Simulation summary

PBEsol run on WGeSi (I4mm) finished: V/N = 14.1 Å^3/atom
PBEsol run on ordered Sn0.5Ge0.25Si0.25 (P-4m2), +2.4% biaxial strain in the (001) plane finished: single-crystal elastic constant C44 = 42.39 GPa, elastic strain energy = 8.589 meV/atom, average in-plane normal stress (+ tensile, − compressive) = 2.050 GPa, Poisson's ratio (Voigt–Reuss–Hill average) = 0.225, polycrystalline P-wave velocity = 4.399 km/s, transverse sound velocity vt of the polycrystalline aggregate = 2.620 km/s